## CeAg2Ge2 (I4/mmm), (101) surface, ending in Ce over Ag
r2SCAN results
work function: 2.28 eV

## Sc4BS3(110) surface (Cmmm, orthorhombic), outermost layer a half layer of S, subsurface 2 Sc
r2SCAN results
work function: 4.78 eV

## InAu2Y2(110) surface (P4/mbm, tetragonal), outermost layer a half layer of In, subsurface Y
r2SCAN results
work function: 3.87 eV

## Ti4AlN3(10-11) surface (P6_3/mmc, hexagonal), outermost layer N (out of TiN), subsurface N, N, Ti, Ti (out of TiN) and Ti
r2SCAN results
work function: 4.69 eV